First-principles data

## Ga<sub>2</sub>TeS<sub>2</sub> (I4<sub>1</sub>md, no. 109)
r2SCAN results
direction-averaged CLTE at 300 K (full QHA with r2SCAN): 9.5 ppm/°C
percentage of the positive CTE contribution offset by negative-Grüneisen modes at 300 K (r2SCAN): 2 %

## Tc<sub>2</sub>Fe<sub>3</sub>Al<sub>3</sub> (Immm, no. 71), (010) facet
r2SCAN results
vacuum work function: 4.64 eV

## HgCd<sub>2</sub>Te<sub>2</sub>Se (Cmc2<sub>1</sub>, no. 36)
r²SCAN+rVV10 results
incompressibility: 45 GPa

## LaAu (Cmcm, no. 63)
r²SCAN, with independent particles results
thin-film extinction coefficient (k) at λ = 193 nm: 1.86
n (film, λ = 193 nm): 1.73

## SmPtGe<sub>2</sub> (Immm, no. 71)
r2SCAN results
modulus of rigidity: 63 GPa
modulus of elasticity in tension: 161 GPa

## CdZn<sub>2</sub>S<sub>3</sub> (Fdd2, no. 43)
r²SCANh results
magnetic moment: 0.00 Bohr magnetons per atom

## Ba<sub>3</sub>MgTaNbO<sub>9</sub> (P3m1, no. 156), gap: HSE06, wavelength: 589, thickness: 500
r²SCAN with independent particles and HSE06's gap, at 589 nm results
sub-direct-gap refractive index n(589 nm): 2.11
Δn at 589 nm (for hν < direct E<sub>g</sub>): 0.023

## ZnSnSbP (Cc, no. 9)
G0W0 with spin-orbit coupling results
calculated band gap: 0.83 eV